Calculated properties

| formula | symmetry | case | functional | remark | result | expt. |
|---|---|---|---|---|---|---|
| La-Ni-Sn compound LaNiSn | #62 | (101) face | RPBE | on (101), nearest to Ni | dissociative adsorption barrier of gas-phase N2 (RPBE) 0.88 eV; RPBE energy barrier for N2 dissociation from the molecularly adsorbed state 1.52 eV; DFT-RPBE transition state energy for dissociative chemisorption of N2 0.88 eV; RPBE dissociative adsorption energy of N2 (adjacent fragments) 0.20 eV | - |
| V3CrB4 (vanadium chromium boride) | #38 | (001) face | learned potential, on a structure that it relaxed and DFT didn't | - | adsorption energy of atomic hydrogen with the structure optimized and evaluated by a machine-learning potential -0.58 eV; OH adsorption energy from relaxation with a machine-learned potential -1.49 eV; ΔE_H* − ΔE_OH* (ML potential, structure optimized with the same potential) 0.91 eV | - |
| magnesium-doped CuScO2 with a dopant concentration of 10^19.85 cm⁻³, grown at 835 °C and a hydrogen partial pressure of 10^0 bar with anion and copper shares of 1 and 0 respectively | - | - | VASP (PBEsol with hybrid band edges) | hydrogen from H2 or its compound with the anion, whichever gives it the lower chemical potential; in holes, at the solubility limit | log10 of the doping limit per cubic centimeter 17.44 | - |
| RhOF | #14 | - | r²SCAN | - | formation energy -1.28 eV per atom | - |
| MnClF | #166 | - | r2SCAN+rVV10 | - | net spin moment 0.00 μB/atom | - |
| TiRe4OsN2 (titanium rhenium osmium nitride) | #166 | spin-restricted | r²SCAN | - | atomic volume 12.1 A^3/atom | - |
| NaLa2H2S2 | #166 | - | r²SCAN | - | largest site-resolved magnetic moment 0.06 μB; net magnetization 0.06 T; absolute spin polarisation at the Fermi level 79 % | - |
| NaGeSbTe3 | #156 | - | HSE | - | computed E_g (direct) 1.36 eV | - |
| Na-Ca-Eu compound Na2Ca2Eu | #164 | - | r²SCAN | - | atomic volume 41.8 A^3/atom | - |
| RaBa3O4 (radium barium oxide) | #221 | - | r²SCAN | - | optical dielectric constant 3.89; wavenumber of the lowest optical phonon at the Γ point 48 cm^-1; wavenumber of the highest vibrational mode at the Brillouin zone center with TO–LO splitting 397 cm^-1 | - |
| (CH3)2CHBCl2 at a temperature of 100 °C | - | - | B3LYP-D3(BJ) | - | ΔE_r on the oxide surface -0.64 eV | - |
| Tl3SbTeS2 | Cm | - | HSE06+D3 | - | net spin moment 0.00 μB/atom | - |
| alpha-MgCl2 | #166 | - | r2SCAN+rVV10 | - | net spin moment 0.00 μB/atom | - |
| YHf2W3Re3 | P-3m1 | (0001) surface | r²SCAN | - | surface energy 2.34 J m-2 | - |
| surface with Cl–Si(O)(O)–Si–Br dimers under +1% strain | - | - | GGA-PBE | - | steric and strain contribution to the energy 0.88 eV per dimer; ionization energy 5.48 eV | - |
| A-type NiSi2 contact on silicon doped to 2.5 × 10²⁰ cm⁻³ with 1/3 monolayer of phosphorus in atomic plane 2 | - | - | GGA-PBE | - | interfacial work of separation 2.02 J m-2 | - |
| C15 ScAl2 | Fd-3m | (111) surface | RPBE | on the Sc side of (111), nearest to Al and Sc | RPBE dissociative adsorption energy of CH4 (adjacent fragments) 0.43 eV | - |
| Hf5GaGe3 (hafnium gallium germanide) | #193 | oxygen at an interstitial site | r²SCAN | - | binding energy of an extra oxygen atom to the host lattice 2.36 eV; relaxation volume of one O interstitial 13.5 Å³; ΔM_tot of the cell on adding one O atom 0.00 μB | - |
| Rh3Ge7 | Im-3m | compare: mixture | LDA | - | DFT-LDA atomic volume 15.78 A^3/atom; LDA formation energy -0.374 eV per atom | - |
| SnSiO3 | #148 | - | DD-RSH-CAM | - | computed E_g (DD-RSH-CAM) 2.99 eV | - |
| La-Y-Ni compound LaYNi3 | #39 | - | r²SCAN | - | formation energy -0.30 eV per atom | - |
| BiIrTe (bismuth iridium telluride) | #14 | (001) face | r2SCAN+rVV10 | - | surface energy 0.96 J m-2 | - |
| LiIn2NbO6 | R3 | - | r2SCAN+rVV10 | - | atomic volume 11.8 A^3/atom | - |
| CuCr2O7 (copper chromium oxide) | #15 | - | r2SCAN+U | - | calculated density 3.23 g cm⁻³ | - |
| Pt5GaP (platinum gallium phosphide) | #123 | - | r2SCAN+rVV10 | - | atomic volume 14.9 A^3/atom | - |
| ZnBeO2 (zinc beryllium oxide) | #33 | - | r²SCAN | - | atomic volume 9.0 A^3/atom | - |
| SrCdOS | #186 | - | r²SCAN | - | average surface energy of the equilibrium crystal shape 0.71 J m-2; Wulff area ratio A_{hkl}/A_total for the dominant form 61 %; degree of flatness of the equilibrium particle shape 1; elongation of the equilibrium crystal habit 2.21; particle sphericity from the Wulff construction 0.87; formation energy of a 5 nm nanoparticle -1.778 eV per atom | - |
| Lu-Zr-Pd compound Lu3Zr4Pd8 | #139 | hydrogen at an interstitial site | r²SCAN | - | binding energy of an extra hydrogen atom to the host lattice 1.04 eV; relaxation volume of one H interstitial 2.2 Å³; ΔM_tot of the cell on adding one H atom 0.00 μB | - |
| La3CuSiS7 | #173 | - | r²SCAN | - | calculated density 4.48 g cm⁻³; formation energy ΔE_cp relative to the most competing phases -57 meV/atom; cohesive energy (E_coh) 5.32 eV per atom | - |
| 1T-RhTe2 | - | - | r²SCAN | - | calculated density 8.02 g cm⁻³; formation energy ΔE_cp relative to the most competing phases 35 meV/atom; cohesive energy (E_coh) 3.76 eV per atom; density of states at the Fermi level 0.55 per eV per atom | density 8.26 g/cm³ (X-ray density) |
| CaY2CF4 | R-3m | - | r²SCAN | - | elongation of the equilibrium crystal habit 1; degree of flatness of the equilibrium particle shape 2; Wulff area ratio A_{hkl}/A_total for the dominant form 54 %; average surface energy of the equilibrium crystal shape 0.60 J m-2; formation energy of a 5 nm nanoparticle -3.191 eV per atom; particle sphericity from the Wulff construction 0.78 | - |
| Sc-Hf compound Sc2Hf | #12 | - | r²SCAN | the magnetic order is undecided | largest site-resolved magnetic moment 0.22 μB; net magnetization 0.10 T; absolute spin polarisation at the Fermi level 27 %; min(E_non-FM) − E_FM 0.6 meV per magnetic atom | - |